Calculated properties

Calculations on AuGaSSe in No. 24 with r2SCAN (remark: without LO-TO splitting) yield a highest Γ-point phonon frequency of 340 cm^-1.
With LDA, we obtain for Cu2ZrAs2 in P-3m1 (remark: without LO-TO splitting) a highest Γ-point phonon frequency of 254 cm^-1.
With AM05, we obtain for Cs₂H₄Mg in No. 139 (+1.6% axial strain in the [100] direction) (remark: without LO-TO splitting) a highest Γ-point phonon frequency of 991 cm^-1.
Calculations on CuNiRhZr in No. 47 (+3% axial strain in the [001] direction) with r2SCAN (remark: without LO-TO splitting) yield a highest Γ-point phonon frequency of 226 cm^-1.